First-principles data

bulk MgO crystal (Fm-3m), etch reaction MgO(s) + 2 HCl(g) + 2 PEt3(g) → MgCl2(PEt3)2(g) + H2O(g) by rev-vdW-DF2//r2SCAN+rVV10 (remark: only r2SCAN+rVV10 has a lab check's verdict) → overall reaction energy per atom removed -0.84 eV
fluorine-terminated m-ZrO2(-111) with a F surface density of 18.0 nm⁻², reaction Zr* + 4 F* + 4 Sn(acac)2(g) → Zr vacancy + Zr(acac)4(g) + 4 SnF(acac)(g) at a top Zr atom (originally bonded to 6 F; already out on the surface, 6.4 Å from its lattice site), rebuilt surface geometry, in-plane cell area 1.33 nm² by ωB97M-V//r2SCAN+rVV10 (remark: r2SCAN+rVV10 missed its lab check on which materials etch; the surface has many rebuilt forms, and lower ones may exist; the surface is metastable, as it has a lower form) → overall reaction energy per atom removed 1.68 eV
bulk BaF2 (Fm-3m), etch reaction BaF2(s) + 2 H(Me2amd)(g) → Ba(Me2amd)2(g) + 2 HF(g) (Me2amd = N,N'-dimethylacetamidinate) by HSE06-D3(BJ)//r2SCAN+rVV10 (remark: only r2SCAN+rVV10 has a lab check's verdict) → overall reaction energy per atom removed 5.29 eV
CoCl2 (10-14), reaction Co* + 2 Cl* + H2O(g) → Co vacancy + CoCl(OH)(g) + HCl(g) at a top Co atom (originally bonded to 5 Cl), A = 1.49 nm² per surface cell by r2SCAN+rVV10 (remark: this method missed its lab check on which materials etch) → overall reaction energy per atom removed 3.65 eV
MgF2 (110), reaction Mg* + 2 F* + CH3COOH(g) → Mg vacancy + MgF(CH3COO)(g) + HF(g) at a top Mg atom (originally bonded to 5 F), A = 1.58 nm² per surface cell by ωB97M-V//r2SCAN+rVV10 (remark: r2SCAN+rVV10 missed its lab check on which materials etch) → overall reaction energy per atom removed 5.49 eV
bulk CuCl2 crystal (C2/m), etch reaction CuCl2(s) + 2 H(Me2amd)(g) → Cu(Me2amd)2(g) + 2 HCl(g) (Me2amd = N,N'-dimethylacetamidinate) by rev-vdW-DF2//r2SCAN+rVV10 (remark: only r2SCAN+rVV10 has a lab check's verdict) → overall reaction energy per atom removed 2.34 eV
SnF4 (001), reaction Sn* + 4 F* + 4 CH3COOH(g) → Sn vacancy + Sn(CH3COO)4(g) + 4 HF(g) at a top Sn atom (originally bonded to 6 F), A = 1.65 nm² per surface cell by ωB97M-V//r2SCAN+rVV10 (remark: r2SCAN+rVV10 missed its lab check on which materials etch) → overall reaction energy per atom removed 3.70 eV
clean bixbyite Y2O3(111), reaction Y* + 3 CH3SH(g) → Y vacancy holding 3 H + Y(SCH3)3(g) at a top Y atom (originally bonded to 5 O), A = 1.94 nm² per surface cell by r2SCAN+rVV10 (remark: this method missed its lab check on which materials etch) → overall reaction energy per atom removed 2.42 eV